{"compound": "the reaction Ru(CH2CHCHCH2)(PhEt)* → Ru(CH2CHCHCH2)* + PhEt* on Ru(10-15) precovered with 5.9 NH per nm²", "system": "1.69 nm² cell, PhEt: ethylbenzene", "method": "harmonic transition-state theory on RPBE//rev-vdW-DF2", "remark": "the barrier may be far too high, as the path may not begin at the reactant's lowest pose; the layer rearranges into a higher form than its reference, and a lower one may exist; the search may have missed a lower arrangement of the layer; may be too fast, as any rise to the separated fragments isn't counted", "log10 of the reactive sticking probability at 300 °C, assuming no blocking by the layer": -12.7}
{"compound": "reaction Mo((CH3)3CN)2Cl2* → Mo(CH3C(CH2)(CH3)N)((CH3)3CN)Cl2* + H* on Mo(110) precovered with 5.7 CH3 per nm²", "system": "1.75 nm² of surface per periodic cell", "method": "harmonic transition-state theory on RPBE//rev-vdW-DF2", "remark": "may be too fast, as any rise to the separated fragments isn't counted", "log10 of the reactive sticking probability at 300 °C, assuming no blocking by the layer": -31.1}